Within r2SCAN meta-GGA, CaFeAl9 (P63/mmc) is found to have an average Ca Bader charge of 1.39 e, an average Fe Bader charge of -5.21 e and an average Al Bader charge of 0.42 e.
Within r²SCAN+rVV10, La3AsTe6 (Cmc21) is found to have an average La Bader charge of 1.72 e, an average As Bader charge of 0.22 e and an average Te Bader charge of -0.90 e.